{"compound": "aluminum nitride (AlN)", "system": "(N_i–Si_Al) defect complex, charge +1, spin 1/2, about Cs symmetry, nucleus: Al with 4 N at 1.87 to 1.88 Å, 3.7 Å from the atom with the most spin, mean of 2 alike", "method": "PBEsol on HSE06 geometries", "²⁷Al CQ [MHz]": 2.40, "spin density integrated over the atom's Voronoi cell [electrons]": 0.001}
{"compound": "bare Al(111)", "system": "F atom (bonded to C; one of 2 alike) of intact adsorbed CF2, coverage 0.91 per nm²", "method": "PBEsol ΔSCF on r²SCAN+rVV10 geometries", "remark": "not checked against measurements; at best metastable, as a reacted form is lower", "F 1s binding energy shift relative to F bonded to C in gas-phase CF2 (work function of the adsorbate-free surface added) [eV]": -5.68}